Computed values

optB88-vdW//rev-vdW-DF2 gives SiH₄ on the Si-terminated (101̄2) surface of TaSi₂ precovered with 9.2 Cl/nm² (1.53 nm² cell) (remark: the same calculation in rev-vdW-DF2 missed its lab check on clean surfaces; the surface itself rearranges; an adsorbed state may be short-lived; the layer has a lower arrangement that the search missed; may include a further rebuilding of the surface; the layer is metastable; the clean surface was searched harder than the layer; it binds differently on the clean surface) a change in adsorption energy from the clean surface (positive if weaker) of 0.37 eV.
optB88-vdW//rev-vdW-DF2 gives atomic oxygen adsorbed on molybdenum (321) with oxygen preadsorbed at 7.8 atoms/nm² (1.67 nm² cell) (remark: the same calculation in rev-vdW-DF2 missed its lab check on clean surfaces; the layer rearranges into a higher form than its reference, and a lower one may exist; the clean surface's cell may differ in width) a change in adsorption energy from the clean surface (positive if weaker) of 0.36 eV.
optB88-vdW//rev-vdW-DF2 gives CHOH adsorbed on Ru(10-15) precovered with 1.8 PhEt per nm² (1.69 nm² cell, PhEt: ethylbenzene) (remark: the same calculation in rev-vdW-DF2 missed its lab check on clean surfaces; the clean surface's cell may differ in width) a change in adsorption energy from the clean surface (positive if weaker) of 0.00 eV.
rev-vdW-DF2 predicts that SiH₃N(CH₃)₂ on the Si-terminated (101̄2) surface of NbSi₂ precovered with 9.1 Cl/nm² (1.53 nm² cell) (remark: this method missed its lab check on clean surfaces; the surface itself rearranges; an adsorbed state may be short-lived; it may split as it lands; the layer has a lower arrangement that the search missed; the search may have missed a lower arrangement of the layer; may include a further rebuilding of the surface; it binds differently on the clean surface) has a change in adsorption energy from the clean surface (positive if weaker) of 1.23 eV.